Simulation summary

a-Al2O3-TiO2 (37 mol% Al2O3, balance TiO2) / r2SCAN+rVV10 (remark: a learned potential made the glass) / specific heat capacity in the harmonic approximation at 500 K 0.903 J g⁻¹ K⁻¹ / specific heat capacity in the harmonic approximation at 600 K 0.945 J g⁻¹ K⁻¹
amorphous Sb42Ge25Te33 / r2SCAN with HSE06's shift (remark: a learned potential made the glass) / refractive index (1550 nm) 5.561
amorphous Si58B33Ti9 oxide / r2SCAN+rVV10 (remark: a learned potential made the glass) / electronic contribution to the dielectric constant 2.30 / static permittivity ε_s 4.12
Fe51B32Co17 metallic glass / r²SCAN (remark: a learned potential made the glass; this method failed its lab check) / lattice thermal conductivity at 300 K 0.91 W/m·K
a-B2O3-Al2O3 (36 mol% Al2O3, balance B2O3) / r²SCAN (remark: a learned potential made the glass) / ε(0) 4.826
a-ZrO2-Nb2O5-TiO2 (21.2 mol% Nb2O5 and 18.2 mol% TiO2, balance ZrO2) / r2SCAN+rVV10 (remark: a learned potential made the glass) / Cahill-Pohl lower limit to the thermal conductivity at 300 K 1.0 W/m·K / high-temperature k_min from the Cahill model 1.2 W/m·K / longitudinal acoustic velocity 5.60 km s⁻¹ / transverse acoustic velocity 2.95 km s⁻¹
Ta73Ni27 metallic glass / r²SCAN (remark: a learned potential made the glass; some cells are partly ordered; this method failed its lab check) / total thermal conductivity at 600 K 10.6 W/m·K
a-As42Te35Ge23 / r2SCAN+rVV10 (remark: a learned potential made the glass; this method failed its lab check; its conductivities tend to be low) / κ_AF at 300 K 0.146 W/m·K / coefficient of thermal diffusivity at 300 K 0.110 mm²/s